Simulation summary

With PBEsol ΔSCF on r²SCAN+rVV10 geometries, we obtain for an F atom (bonded to Xe, and to Hf of the surface) of intact adsorbed XeF2 on amorphous HfO2 with a surface fluorine density of 6.7 nm⁻² (coverage 0.84 × 10¹⁴ cm⁻²) (remark: its lab check passed, but had no case like this; one small patch, and a learned potential made the glass; the surface is metastable, as it has a lower form; at best metastable, as a reacted form is lower; less sure, as electrons probably drifted into a level that the hole pulls down) a core-level F 1s binding energy (from the vacuum level of the adsorbate-free surface, calibrated to one measured line) of 691.69 eV.